formula & symmetry & system & theory & remark & result \\
\hline
gaseous Si(iPr)F3⁺ & - & doublet, cation of: trifluoro(isopropyl)silane & ωB97X-D3(BJ) & - & central atom–ligand distance d(Si–C) 2.053 Å; central atom–ligand distance d(Si–F) 1.551 Å; θ$_{min}$(C–Si–F) 104 degrees; maximum C-Si-F angle 105 degrees; ∠F–Si–F 114 degrees \\
Sc-substituted wurtzite AlN (25% cation-site substitution) & - & (0001)-oriented film at 0% epitaxial strain, biaxial, one Al$_{36}$Sc$_{12}$N$_{48}$ special quasirandom structure, uniform switching through the hexagonal layered (h-BN-type) phase & DFT (LDA) & the same calculation in r2SCAN+rVV10 missed its lab check; real films switch at far lower fields & intrinsic coercive field for forward switching, from the steepest slope of the energy path 24.0 MV/cm; intrinsic coercive field from max. dE/dP along the path, backward switching 23.5 MV/cm \\
an O vacancy with added 2 H near the interface of amorphous SiO2 on amorphous InGaZnO4 & - & 0.7 Å into the amorphous InGaZnO4 from interface 2 & DFT-r2SCAN & one site in one model; a lower structure may be missing; the passivant doesn't stay bonded at the defect; includes a wider rearrangement of the stack; an unsure charge correction; its depth differs with its charge; not checked against measurements & reaction energy of passivation with H$_{2}$ as the atomic reservoir, E$_{F}$ at midgap of amorphous InGaZnO$_{4}$ (negative if exothermic) -3.02 eV \\
wurtzite aluminum nitride & P6$_{3}$mc & substitutional C on the Al site, +1 charge state, 1 × 10²⁰ defects per cm³, at 300 K within the relaxation time approximation, excluding scattering by free carriers & PBEsol (partly with r²SCAN force constants) + T-matrix and Boltzmann transport & the same calculation in r2SCAN missed its lab check on dopants that give free carriers; the defect's scattering is probably a little low & frequency up to which the spectral thermal conductivity integrates to 50% of κ$_{lat}$ 4.0 THz; Λ$_{ph}$ at 50% cumulative κ$_{ph}$ 450 nm \\
CH$_{3}$OH adsorbate on the Ni/Si-terminated NiSi(111) facet & - & - & optB88-vdW//rev-vdW-DF2 & the same calculation in rev-vdW-DF2 missed its lab check & energy of adsorption (negative = exothermic) -0.84 eV; formation energy relative to CH$_{4}$(g), H$_{2}$O(g) and H$_{2}$(g) 0.31 eV \\
aqueous [Sn(H$_{2}$PO$_{4}$)(H$_{2}$O)$_{4}$]⁺ ion & - & roughly square pyramidal, singlet, ligand bound by 1 phosphoryl O, protonated at phosphoryl O ×2; ligand, in any protonation state: phosphate & B3LYP-D4/C-PCM with no outer waters & - & distance from the most positive H to its bonded O atom 0.973 Å; zero-point energy 352.3 kJ mol⁻¹; co-ordination number of the tin centre 5 \\
substrate-free HfO$_{2}$ film with a thickness of 8 cation layers, cut parallel to the (011) plane of the polar Pca21 crystal & - & c is the polar axis, no adsorbates, in-plane lattice allowed to relax, areas and surface polarity labels refer to the as-cut slab & r²SCAN+rVV10 & this method missed its lab check; the film left that phase as it relaxed, and what it became depends on the search & percentage change from bulk in the separation of cation layers 1 and 2 (labelled from the positively polarised face) -38.7 %; percentage change from bulk in the separation of cation layers 2 and 3 (labelled from the positively polarised face) 46.1 %; percentage change from bulk in the separation of cation layers 3 and 4 (labelled from the positively polarised face) -31.8 %; percentage change from bulk in the separation of cation layers 4 and 5 (labelled from the positively polarised face) 42.4 %; percentage change from bulk in the separation of cation layers 5 and 6 (labelled from the positively polarised face) -31.8 %; percentage change from bulk in the separation of cation layers 6 and 7 (labelled from the positively polarised face) 46.1 % \\
the reactant complex of the gas-phase reaction Al(CH3CH(CH3)O)(CH3)2 + SiF(OSiH3)3 → Al(CH3)2F + Si(OSiH3)3(OCH(CH3)2) & - & singlet; second reactant: a molecular model of a fluoride; surface modeled: silica & ωB97M-V//ωB97X-D3(BJ) & not checked against measurements & ΔH_298 with respect to the isolated reactants -121.0 kJ mol⁻¹ \\
initially bare bixbyite-type In$_{2}$O$_{3}$(111) after O → 2 F exchange at 1.7 O sites per nm² & - & surface unit cell of 1.78 nm² & r²SCAN+rVV10 & - & valence band maximum of the slab relative to vacuum -6.92 eV; E$_{CBM}$ − E$_{vac}$ of the slab -5.52 eV \\
wurtzite AlN with Ge on 12.5% of the cation sites and compensating vacancies on 4.17% of the cation sites & - & stress-free, one quasi-random Al40Ge6N48 cell & DFT-PBEsol & - & static dielectric tensor component ε$_{11}$ = ε$_{22}$ at constant strain (3 ∥ c) 8.68; static dielectric tensor component ε$_{33}$ at fixed strain 10.42 \\
bare RuAl(110) & - & C atom (bonded to 2 O and C, and to Ru of the surface) of intact adsorbed acetic acid, coverage 1.00 per nm² & RPBE ΔSCF on r²SCAN+rVV10 geometries & not checked against measurements & E$_{B}$(C 1s) + Φ(adsorbate-free surface) − E$_{B}$(C 1s, C bonded to 2 O and C in AcOH gas) -3.58 eV \\
α-AlF$_{3}$(01$\bar{1}$2) with an added AlF$_{3}$ monomer & - & ligand transfer F* + SiCl4 → Cl* + SiFCl3, which hands Cl to the added Al atom (originally bonded to 5 F; already with 1 Cl in place of as many F), surface unit cell of 1.92 nm² & r²SCAN+rVV10 & this method missed its lab check on barriers; a lower path may exist; the barrier may be largely the molecule's release from another site & E$_{a}$ from the adsorbed state 1.22 eV; TS energy relative to separated reactants 0.59 eV; reverse activation barrier relative to the adsorbed products 1.60 eV; overall activation barrier including product desorption (maximum energy increase from any state to a subsequent one) 1.22 eV \\
N on O's site in amorphous InGaZnO4 of low density (5.53 g/cm³) & - & at an O site originally bonded to Ga at 1.90 Å, In at 2.25 Å, In at 2.25 Å, In at 2.32 Å & DFT-r2SCAN & a learned potential made the glass; not checked against measurements, and a related check on crystals missed; the RPA puts such levels lower in energy; one site in one model & (+1/-1) transition level below the conduction band 0.64 eV \\
Sm-doped tetragonal (P42/nmc) Hf$_{0.5}$Zr$_{0.5}$O$_{2}$ with Sm on 6.25% of cation sites and compensating vacancies on 1.56% of O sites & - & relaxed lattice parameters and positions (zero stress), one Hf$_{15}$Zr$_{15}$Sm$_{2}$O$_{63}$ SQS, no configurational averaging & DFT-r2SCAN & not checked against measurements; the tetragonal cell is distorted, and is tetragonal only on average & shortest pseudocubic lattice parameter 5.116 Å; intermediate axis length of the pseudocubic unit cell 5.120 Å; pseudocubic long-axis length 5.204 Å \\
Cu atom inserted into amorphous Nb$_{2}$O$_{5}$ & - & +1 charge state, average over supercells & DFT-r2SCAN & a learned potential made the glass & Bader net charge q$_{B}$ of Cu at the initial site of the migration path 0.85 e; total spin moment at the initial state (IS) of the hop 0 μB; NN distance of Cu (initial state, IS, of the migration path) 1.87 Å; deformation energy of the glass, initial site of the hop 0.55 eV \\
β-silicon nitride & - & Mg interstitial defect & DFT-HSE06 & a lower state may be missing; this method missed its lab check on levels & 0–0 transition energy for hole capture starting from charge state +1 4.17 eV; relaxation energy for hole capture in charge state +1 0.82 eV; mean phonon energy ħω for hole capture at q = +1 75 meV; Huang–Rhys factor (lower bound) for hole capture in the +1 charge state 10.9; classical hole capture barrier (q = +1) 3.46 eV; PL peak position for radiative hole capture by the +1 charge state 3.36 eV \\